Computed values

[HSE06@PBE] (11-20) ordered In0.5Al0.5N surface (space group #156), 8.3 Å slab: valence band maximum below the vacuum level = 6.12 eV